Computed values

## La2SnN2Se2 [I4/mmm]
DFT-r2SCAN results
calculated smallest direct gap: 0.701 eV

## ReO3-type tungstia, at p = 5 GPa
DFT-HSE06 results
calculated smallest direct gap: 2.864 eV
lab value: WO3 (P21/c) at ambient pressure: smallest direct gap = 3.5 eV (direct optical gap, photoelectrochemical)

## Li2BeSiTe4 [P1]
DFT-HSE06 results
calculated smallest direct gap: 1.384 eV
hole mass (harmonic mean over directions): 0.594 m_e

## Ga6AsP5 [C222], +1.6% [010] uniaxial strain
DFT-HSE06 results
calculated smallest direct gap: 2.148 eV

## C3H5N5 [P21/c], at p = 4 GPa
r2SCAN+D4 results
calculated smallest direct gap: 3.596 eV

## MgZn3SeTe3 [R3m]
SG4 results
calculated smallest direct gap: 1.359 eV

## Zn3Hg3S5Se [P1]
WC results
calculated smallest direct gap: 0.659 eV

## Zn2CdSe3 [Cmc21], on the lattice of Zn2CdS3
HSE06@PBE results
calculated smallest direct gap: 2.564 eV

## 6H-carborundum, initial space group P63mc
DFT-HSE06 results
calculated smallest direct gap: 4.152 eV
lab value: SiC (3C, F-43m): smallest direct gap = 6.0 eV (298 K)

## CaTiGe2O7 [C2], biaxially strained by +1% in the (001) plane
vdW-DF-C09 results
calculated smallest direct gap: 3.224 eV

## Bi7PS12 [Pm]
B3LYP results
calculated smallest direct gap: 1.912 eV

## BeZn2Se2Te [P3m1], biaxially strained by +2.25% in the (10-10) plane
TM results
calculated smallest direct gap: 0.640 eV